Simulation summary

With r2SCAN+rVV10 with HSE06 band edges, we obtain for F-43m CdTe(110) on F-43m ZnS(110) an Ev(CdTe) - Ev(ZnS) of 1.01 eV and an Ec(CdTe) - Ec(ZnS) of -1.11 eV.

Calculations on HfO2 (100) [P4_2/nmc] with a Cu2GeS3 (010) [Cc] overlayer with r2SCAN+rVV10 with HSE06 band edges yield an Ev(Cu2GeS3) - Ev(HfO2) of 4.04 eV and an Ec(Cu2GeS3) - Ec(HfO2) of -1.03 eV.

Calculations on CdZnTe2 (100) [P-4m2] [zincblende (110)] with a HfO2 (11-1) [P2_1/c] overlayer with r2SCAN+rVV10 with HSE06 band edges yield an Ev(HfO2) - Ev(CdZnTe2) of -2.55 eV and an Ec(HfO2) - Ec(CdZnTe2) of 1.58 eV.

Calculations on SiGe (110) [F-43m] with an AlGaAs2 (112) [P-4m2] [zincblende (110)] overlayer, lattice match 2 with r2SCAN+rVV10 (remark: not checked against measurements) yield an Ev(AlGaAs2) - Ev(SiGe) of -0.60 eV and an Ec(AlGaAs2) - Ec(SiGe) of 0.09 eV.